DFT results

| Formula | Method | Remark | Result |
|---|---|---|---|
| 75.7SiO2-14.2B2O3-4.1Al2O3-5.9TiO2 glass (mol%) | r2SCAN | a learned potential made the glass | total dielectric constant (electronic + ionic) 4.09 |
| As35Se41Te24 glass | r2SCAN | a learned potential made the glass | total dielectric constant (electronic + ionic) 18.2 |
| 71SiO2-16.8B2O3-12.3Al2O3 glass (mol%) | r2SCAN with HSE06's shift | a learned potential made the glass | calculated Tauc band gap 7.28 eV; n (λ = 633 nm) 1.473 |
| amorphous Sn53Ga36In11 oxide | r2SCAN | a learned potential made the glass | total dielectric constant (electronic + ionic) 12.8 |
| 58.9ZrO2-17.9HfO2-17.9SiO2-5.3Y2O3 glass (mol%) | r2SCAN with HSE06's shift | a learned potential made the glass | calculated Tauc band gap 5.32 eV; n (λ = 633 nm) 2.037 |
| amorphous Ge40Ga16Te31S13 | r2SCAN | a learned potential made the glass | total dielectric constant (electronic + ionic) 24.2 |
| 25.7In2O3-34.2SiO2-34.2SnO2-5.9Al2O3 glass (mol%) | r2SCAN+rVV10 | a learned potential made the glass | mass density 5.360 g cm⁻³; Young modulus 109 GPa; mean cationic coordination number ⟨CN⟩ 5.22; bond length averaged over all bonds 1.996 Å; ΔEf -2.21 eV per atom |
| Hf0.58La0.28Si0.08Ba0.06O1.447N0.236 glass | r2SCAN+rVV10 | a learned potential made the glass | mass density 7.727 g cm⁻³; Young modulus 107 GPa; mean cationic coordination number ⟨CN⟩ 6.19; bond length averaged over all bonds 2.261 Å; ΔEf -3.36 eV per atom |